First-principles data

| crystal | space group | case | method | minimum optical mode frequency at Γ from a machine-learning force field (MLFF, imaginary modes negative) [cm-1] | MLIP highest zone-center phonon frequency without the non-analytical correction [cm-1] | lowest cell-doubling zone-boundary phonon frequency (MLIP, imaginary modes shown as negative) [cm-1] | largest imaginary phonon frequency from a machine-learning potential (given as negative, 0 if none) [cm-1] | phonon ω_max (MLIP) [cm-1] | mean phonon frequency ⟨ω⟩ (MLIP) [cm-1] |
|---|---|---|---|---|---|---|---|---|---|
| Hf3Ni3Sb4 | I-43d, no. 220 | element: Sb | a learned potential, harmonic, on a structure that the potential relaxed and DFT didn't | 77 | 294 | 59 | 0 | 294 | 156 |